DFT results

SnHfO4 [Cmmm, #65]; GW (G₀W₀@PBE); calculated smallest direct gap: 4.179 eV
Al4PAs3 [Amm2], -2.4% biaxial strain in the (001) plane, other dimensions held; HSE; calculated smallest direct gap: 2.129 eV
As4Se4BrClI2, two-dimensional structure; HSEsol; calculated smallest direct gap: 2.049 eV
Sn2S3Se [P3m1, #156], -1% biaxial strain parallel to (0001); PBE0@PBE; calculated smallest direct gap: 2.701 eV
GeSiO4 [Cmmm, #65], strained +4.5% in shear between [001] and [010]; HSE06@PBE; calculated smallest direct gap: 4.595 eV
CdSn3O4, sheet, on the lattice of PbSn3O4; PW91; calculated smallest direct gap: 1.570 eV
ScY2LaO6 [P3m1, #156]; GW (G₀W₀@PBEsol); calculated smallest direct gap: 5.749 eV
TaLi2SbO6 [R3, #146], strained +3% in shear between [0001] and [11-20]; LDA; calculated smallest direct gap: 3.396 eV
InAl3P4 [P-43m, #215]; GGA-PBEsol; calculated smallest direct gap: 1.637 eV
ZnMgRb2F6 [P4/mmm, #123], +1.5% biaxial strain parallel to (001), zero out-of-plane strain; HSE06@PBE; calculated smallest direct gap: 8.008 eV
MgCsF3 [Pm-3m, #221]; GW (G₀W₀@PBE); calculated smallest direct gap: 10.58 eV
PbZrSr2O6 [P4/mmm, #123], fixed Ba2ZrPbO6 cell; LDA; calculated smallest direct gap: 1.673 eV
GeSi3O8 [P-4, #81], [100] axis strained uniaxially by +1%; HSE06@PBE; calculated smallest direct gap: 7.084 eV
Ge5Si7 [Cm, #8], -1% biaxial strain parallel to (001); GGA-PBEsol; calculated smallest direct gap: 0.595 eV
H2SeO3 [P1], at 6 GPa; PBE0@PBE; calculated smallest direct gap: 7.091 eV
SnZrPb2O6 [I4/m, #87]; LDA; calculated smallest direct gap: 2.359 eV